Task: estimate the harmonic transition-state theory on RPBE//rev-vdW-DF2 result for the loss of one H atom from adsorbed CH$_3$CHCHC(CH$_3$)O to the Al/Ni-terminated NiAl(110) surface, leaving CH$_3$CCHC(CH$_3$)O* and H*.
Answer: base-10 logarithm of the per-site reverse rate constant in s⁻¹ at 300 °C and unit coverages 10.2 and log10 of the reaction probability per gas-surface collision at 300 °C -14.9

Q: What does r2SCAN with semicore states give for an In atom (bonded to 6 O at 2.10 to 2.40 Å) in low-density a-InGaZnO$_4$ (ρ = 5.53 g/cm³) (defect-free quenched configuration #3) (remark: such values missed their lab check, which had only other elements; a learned potential made the glass)?
A: The QCC C_Q for In-115 is 193 MHz.

Q: What does DD-PBE0 on HSE06 geometries give for Sn on Si's site next to interstitial H in alpha-quartz SiO2 (P3221) (charge 0, spin 1/2, about C1 symmetry, nucleus: O with 2 Si at 1.62 Å, 2.97 Å from the atom with the most spin)?
A: The isotropic ¹⁷O HFCC is -57.3 MHz, the anisotropic part b of the ¹⁷O hyperfine interaction (A∥ = a$_{iso}$ + 2b) is -6.86 MHz, the nuclear quadrupole coupling constant of ¹⁷O is -5.56 MHz and the Voronoi atomic spin population ρ is 0.079 electrons.

Task: estimate the RPBE//rev-vdW-DF2 result for the reaction H$_2$* → 2 H* on Si-terminated Mo$_3$Si(110) (remark: the top lies below the separated reactants or products).
Answer: activation barrier relative to the adsorbed reactant 0.25 eV and energy of the activated complex relative to the reactant in the gas phase 0.09 eV

Task: estimate the r2SCAN+rVV10 result for a free-standing (-101) slab of monoclinic (P21/c) ZrO$_2$ with 8 cation layers (H$_2$O adsorbed on both faces, 5 per 35 Å² on each) (remark: not checked against measurements; some molecules are loosely bound and turn easily; sensitive to the arrangement of H; the k-mesh can miss a band edge).
Answer: ionization energy averaged over both surfaces 6.27 eV, EA (average of both surfaces) 2.06 eV and theoretical bandgap energy (counting any surface states) 4.21 eV

Q: What does ωB97M-V//ωB97X-D3(BJ) give for the gas-phase dissociative electron attachment e⁻ + SiMe2(NEt2) → SiMe2 + NEt2⁻ (remark: not checked against measurements)?
A: The thermodynamic threshold (T = 0 K) is 2.07 eV.

Task: estimate the RPBE result for off-center Co on Sc's site in Al3Sc (Pm-3m) (remark: it's magnetic in only some functionals).
Answer: local magnetic moment of the Co defect atom, positive when parallel to the cell's total moment 0.00 μ_B

Task: estimate the optB88-vdW//rev-vdW-DF2 result for the reaction AlBr2* → AlBr* + Br* on W(110) (remark: the same calculation in rev-vdW-DF2 missed its lab check; a bond is so stretched that an adsorbate may be little more than its pieces; the barrier may be far too high, as the path may not begin at the reactant's lowest pose; the path may not begin at the reactant's pose; the saddle is mainly another motion than the bond's breaking).
Answer: activation barrier relative to the adsorbed reactant 0.36 eV

Task: estimate the rev-vdW-DF2 result for the reaction Ir(acac)(CO)2* → Ir(acac)(CO)* + CO* on Ir(111) precovered with 6.2 CH3 per nm² (1.61 nm² cell, acac: acetylacetonate) (remark: this method missed its lab check on clean surfaces' barriers).
Answer: activation barrier relative to the adsorbed reactant 0.41 eV, energy of the activated complex relative to the reactant in the gas phase -1.30 eV and coverage-induced shift of the transition-state energy from its clean-surface value, both relative to the gas phase 1.27 eV

Task: estimate the HSE06 result for C on Cl's site in free-standing monolayer BiOCl (remark: the same atoms are lower as another defect; one charge is never the lowest in HSE06 (negative U); such values missed their lab check).
Answer: acceptor ionization energy (0/-) 2.59 eV, (0/-) level's depth below the conduction band minimum 1.18 eV and ε(0/-1) vs. vacuum -5.59 eV

Q: What does r2SCAN+rVV10 on rescaled rev-vdW-DF2 geometries give for a single gallium solute atom on a substitutional site 4.6 Å below the (111) surface of platinum (remark: the same calculation in rev-vdW-DF2 missed its lab check on pure metals)?
A: The ΔE$_{sub}$ (Ga from GaH$_3$(g) − 3/2 H$_2$(g), Pt to Pt(s)) is -3.46 eV.

Q: What does r²SCAN give for S substituting for Si at the coincidence interface of tetragonal MoSi2(110) with bcc Ta(110) (in place of silicon at 1.2 Å from the interface, solute coverage of one atom per 1.06 nm², 3 surface cells matched to 7, twisted by 24.7°, tantalum under 1.4% and -3.1% strain) (remark: not checked against measurements; an idealized interface, with no sites tried inside the Ta)?
A: The E$_{seg}$ relative to a substitutional site in bulk MoSi$_2$ (negative if bound) is -1.22 eV.

Task: estimate the LDA result for wz-AlN with a cation-site Gd concentration of 16.7% ((0001) film, ε$_{xx}$ = ε$_{yy}$ = -2%, single SQS cell (Al$_{40}$Gd$_8$N$_{48}$)) (remark: the same calculation in r2SCAN+rVV10 missed its lab check).
Answer: electromechanical coupling coefficient k_t² 5.0 %

Q: What does r2SCAN+rVV10 on rev-vdW-DF2 geometries give for an ordered monolayer of the thiol C12H26S (R-SH → RS* + ½ H2, R = dodecyl) on unmodified molybdenum (110) (molecules packed at 4.77 per nm², 1 to a cell) (remark: this kind of calculation missed its lab check; such changes were mostly too negative)?
A: The WF shift vs. uncoated substrate is -2.12 eV.

Q: What does ωB97M-V//ωB97X-D3(BJ) give for gaseous HONO (name: nitrous acid)?
A: The O(2p) character of the hole left by vertical ionisation is 70 %, the N(2p) character of the hole left by vertical ionisation is 15 %, the N(2s) character of the hole left by vertical ionisation is 10 % and the root-mean-square (RMS) radius of the orbital from which the electron is removed in vertical ionization is 1.2 Å.

Q: What does r2SCAN with HSE06 band edges give for W at an interstitial site in rhombohedral YOF (remark: a lower state may be missing; spin-orbit coupling matters here, and is left out; less sure for a partly filled d or f shell; the host's gap may be too narrow)?
A: The (2+/+) level relative to the valence band maximum is 4.39 eV, the (2+/+) level's depth below the conduction band minimum is 2.25 eV, the (+/0) level relative to the valence band maximum is 5.46 eV and the donor ionization energy (+/0) is 1.18 eV.